PBEsol on r²SCAN geometries gives substitutional tungsten on the silicon site in nickel disilicide (NiSi2) (Fm-3m) (rich limits set by the pure elements or spontaneous vacancies, ignoring other compounds) (remark: not checked against measurements) a solution energy of W under Ni-rich conditions, relative to bulk W of 1.14 eV and a solution energy of W under Si-rich conditions, relative to bulk W of 1.82 eV.
RPBE on r²SCAN geometries gives substitutional iron on the silicon site in iridium monosilicide (IrSi) (Pnma) (remark: not checked against measurements) a heat of solution of iron (references: bulk Fe and bulk Si) of 2.37 eV.
optB86b-vdW on r²SCAN geometries predicts that substitutional beryllium on the nitrogen site in divanadium nitride (V2N) (P-31m) (the lowest of the inequivalent sites) (remark: not checked against measurements) has a heat of solution of beryllium (references: bulk Be, N2) of 4.83 eV.
PBEsol on r²SCAN geometries predicts that substitutional indium on the titanium site in titanium(III) nitride (TiN) (Fm-3m) (rich limits set by the pure elements or spontaneous vacancies, ignoring other compounds) (remark: not checked against measurements) has a solution energy of In under Ti-rich conditions, relative to bulk In of 5.17 eV and a solution energy of In under N-rich conditions, relative to bulk In of 2.63 eV.
r2SCAN gives substitutional rhenium on the silicon site in tungsten silicide (WSi2) (I4/mmm) (rich limits set by the pure elements or spontaneous vacancies, ignoring other compounds) (remark: not checked against measurements; may not be converged with the cell's size) a solution energy of Re under W-rich conditions, relative to bulk Re of 3.55 eV and a solution energy of Re under Si-rich conditions, relative to bulk Re of 4.02 eV.
RPBE on r²SCAN geometries gives a gallium interstitial in dinickel silicide (Ni2Si) (Pnma) (remark: not checked against measurements; it pushes an atom of Si off its site) a heat of solution of Ga from bulk gallium of 3.36 eV.
r2SCAN gives an interstitial metal impurity, Ir, in hydrogenated amorphous Si with 10 at.% H (charge +1, Fermi level at mid-gap, mean over cells' lowest sites) (remark: not checked against measurements; a learned potential made the glass; the glass settled further in some cells) an insertion energy relative to bulk Ir of -0.87 eV and a solution energy relative to an isolated Ir atom of -7.97 eV.
PBEsol on r²SCAN geometries predicts that interstitial Sb in amorphous Ti42Si8N50 (relaxed from the largest voids, mean over sites) (remark: not checked against measurements; a learned potential made the glass; the glass settled further at some sites) has an insertion energy relative to bulk Sb of 0.11 eV.
r2SCAN predicts that interstitial Pt in amorphous W64B20N16 (relaxed from the largest voids, mean over sites) (remark: not checked against measurements; a learned potential made the glass) has an insertion energy relative to bulk Pt of 0.28 eV.
RPBE on rescaled r²SCAN geometries predicts that the bound S–vacancy pair, with the vacancy on the W site, in tungsten mononitride (WN) (Pm-3m) (S next to 3 W and 3 N, host N displaced off the lattice sites, including the vacancy's formation, S taken from H2S with release of H2, removed W referred to the pure element) (remark: not checked against measurements) has a solution energy E_sol excluding zero-point energy of 3.71 eV and a solution energy with zero-point vibrational energy (ZPVE) evaluated at the r2SCAN level of 3.65 eV.
PBEsol on r²SCAN geometries gives V on Si's site in ZrSi2 (Cmcm) (the lowest of the inequivalent sites, rich limits set by the pure elements or spontaneous vacancies, ignoring other compounds) (remark: not checked against measurements) a solution energy of V under Zr-rich conditions, relative to bulk V of 0.27 eV and a solution energy of V under Si-rich conditions, relative to bulk V of 1.40 eV.
PBEsol on r²SCAN geometries gives Bi on Ti's site in TiB2 (P6/mmm) (rich limits set by the pure elements or spontaneous vacancies, ignoring other compounds) (remark: not checked against measurements; may not be converged with the cell's size) a solution energy of Bi under Ti-rich conditions, relative to bulk Bi of 10.62 eV and a solution energy of Bi under B-rich conditions, relative to bulk Bi of 7.23 eV.
r²SCAN+rVV10 on rescaled r²SCAN geometries predicts that F trapped at a vacancy of Si in Ti5Si3 (P63/mcm) (F next to 3 Ti, including the vacancy's formation, F taken from F2 gas, removed Si referred to the pure element) (remark: not checked against measurements) has a solution energy E_sol excluding zero-point energy of -0.31 eV and a solution energy with zero-point vibrational energy (ZPVE) evaluated at the r2SCAN level of -0.30 eV.
PBEsol on r²SCAN geometries predicts that interstitial Be in Mo2C (Pbcn) (remark: not checked against measurements) has a heat of solution of Be from bulk beryllium of 1.72 eV.
optB86b-vdW on r²SCAN geometries gives a nickel interstitial in molybdenum monophosphide (MoP) (P-6m2) (remark: not checked against measurements) a heat of solution of Ni from bulk nickel of 2.09 eV.
optB86b-vdW on r²SCAN geometries predicts that a substitutional antimony dopant in hafnium metal (Hf) (P63/mmc) (remark: not checked against measurements) has a heat of solution of Sb from bulk antimony of -0.87 eV.